{"formula": "initially bare anatase TiO2(101), after replacing 0.9 O per nm² by S", "case": "1.16 nm² cell", "xc": "HSE06//r2SCAN+rVV10", "change in the vacuum level from the unmodified surface, with potentials aligned deep in the slab [eV]": 0.18}
{"formula": "amorphous In-Ga-Zn oxide (In:Ga:Zn = 1:1:2)", "case": "nearest metal to an H on metal at an O vacancy holding two H (charge +2)", "xc": "r2SCAN", "remark": "such values missed their lab check; a learned potential made the glass; some sites include a lasting rearrangement of the glass", "absolute ⁶⁷Zn C_Q (mean of 4 sites where that metal is Zn) [MHz]": 27.5, "min abs(C_Q) of ⁶⁷Zn over 4 sites where the atom is Zn [MHz]": 19.5, "4-site maximum of the magnitude of C_Q = eQV_zz/h for Zn-67 where the atom in question is Zn [MHz]": 38.2, "site-to-site variation in the absolute ⁶⁷Zn quadrupole coupling constant C_Q (1σ, 4 zinc sites) [MHz]": 7.9}
{"formula": "O dangling bond (backed by one Si) with Cl in place of the O near the interface of SiO2 on Si(001)", "case": "4.0 Å into the amorphous SiO2 from interface 1", "xc": "HSE06", "remark": "one site in one model", "net spin moment of the cell at charge 0 [μB]": 0.00, "shortest bond length of the Cl atom, to Si, charge state 0 [Å]": 2.017, "IAO charge on the chlorine atom (q = 0) [e]": -0.29}
{"formula": "an interstitial O2 molecule in amorphous In-Ga-Zn oxide (In:Ga:Zn = 3:1:1)", "case": "at a site beside a void where it rests at charge 0 as a triplet O2 molecule, with O bonded to no metal, and O bonded to In at 2.61 Å, Fermi level at the conduction band minimum, against O2 gas", "xc": "DD-PBE0", "remark": "a learned potential made the glass; not checked against measurements, and a related check on crystals missed; without dispersion; one site in one model", "energy required to form the defect in charge state 0 [eV]": 1.25, "energy required to form the defect in charge state -1 [eV]": 0.52, "energy required to form the defect in charge state -2 [eV]": 0.32}
{"formula": "F ingress at the Si-terminated (111) face of CoSi2", "case": "2.0 F atoms/nm², from its most stable site on the surface to that up to 2.58 Å deep", "xc": "BEEF-vdW + harmonic transition-state theory on rescaled rev-vdW-DF2 geometries and vibrations", "remark": "not checked against measurements; the thin clean slab is slightly more stable with its upper planes slid; the saddle leads to a state with a displaced host atom", "log₁₀[k(200 °C)/s⁻¹]": -36.4, "log₁₀[k(300 °C)/s⁻¹]": -28.0, "log₁₀[k(400 °C)/s⁻¹]": -22.0}
{"formula": "HCl adsorbed on the Al/Ir-terminated IrAl(110) surface", "xc": "detailed balance with unit sticking on r2SCAN+rVV10//rev-vdW-DF2", "remark": "the same calculation in rev-vdW-DF2 missed its lab check on binding energies", "lg(k_des/s⁻¹) at T = 200 °C": 11.3, "lg(k_des/s⁻¹) at T = 300 °C": 11.7, "lg(k_des/s⁻¹) at T = 400 °C": 12.0}
{"formula": "acetylacetone (enol) adsorbed on α-cristobalite SiO2(101) with 4.9 F per nm²", "case": "coverage 0.61 per nm², intact", "xc": "r2SCAN+rVV10", "q_ads (Bader, net) [e]": 0.02, "adsorption-induced vacuum level shift [eV]": -0.60}
{"formula": "monoclinic ZrO2", "case": "fluorine-hydrogen pair (F_{O}–H_{i}), charge 0, on the O site with 3 Zr at 2.05 to 2.16 Å, atom: Zr with 1 H at 2.01 Å, 6 O at 2.10 to 2.26 Å and 1 F at 2.20 Å, 2.0 Å from the defect", "xc": "HSE06 ΔSCF on r2SCAN geometries", "remark": "such values missed their lab check, which had only other elements", "Zr 3d core-level shift (CLS) referenced to the ideal bulk crystal [eV]": -0.12}